r2SCAN on PBEsol geometries predicts that C atoms dispersed at random in the lattice interstices of cubic nickel monoaluminide (NiAl) (Pm-3m, cubic) (2.8 per 100 lattice sites, begun on the site that a learned potential chose) (remark: the interstitials may not be on their most stable site; many interstitials left their starting site) has a DOS at EF of 0.35 states/(eV atom).

PBEsol on rescaled r2SCAN geometries predicts that a free-standing 0.43 nm thick (100) film of Mo2N (I41/amd) (2 atomic layers) has a DOS at EF of 0.957 states/(eV atom).

RPBE on rescaled r2SCAN geometries predicts that a free-standing 0.83 nm thick (111) film of Cu (Fm-3m) (4 atomic layers) has a DOS at EF of 0.345 states/(eV atom).

PBEsol gives S randomly substituted for Al in cubic ruthenium monoaluminide (RuAl) (Pm-3m, cubic) (2.8 per 100 lattice sites, or 6% of the Al sites) a DOS at EF of 0.73 states/(eV atom).